DFT results

ZrCl4 adsorbed on a full inhibitor layer of butanethiol (bound by BuSH + OH* → C4H9S* + H2O; 3.3 per nm²) on amorphous HfO<sub>2</sub> with 6.7 OH/nm² (surface cell area 1.19 nm², p = 10 Pa) was studied in transition-state theory on HSE06-D3(BJ)//r2SCAN+rVV10 (remark: not checked against measurements; one patch of a glass that a learned potential made; with estimated vibrations), where its log10 of the equilibrium fractional coverage by the intact molecule, ignoring reactions (250 °C) equals 0.0.

The reaction Ru(acac)2(CO)2 → Ru(acac)(CO)2* + acac* (Ru(acac)2(CO)2 = bis(acetylacetonato)dicarbonylruthenium) at a full inhibitor layer of butanethiol (bound by BuSH → C4H9S* + ½ H2; 5.7 per nm²) on pristine Ru(0001) (surface cell area 1.57 nm², p = 10 Pa) was studied in transition-state theory on rev-vdW-DF2//r2SCAN+rVV10 (remark: not checked against measurements; a structure isn't fully relaxed; a surface atom is drawn up, over an unknown barrier; from a constrained structure, not a true saddle; the final products' energy is unknown; with estimated vibrations), where its log10 of the net rate per site in s⁻¹, ignoring competing reactions (150 °C) equals -93.3, its log10 of the net rate per site in s⁻¹, ignoring competing reactions (250 °C) equals -76.1 and its log10 of the net rate per site in s⁻¹, ignoring competing reactions (350 °C) equals -64.5.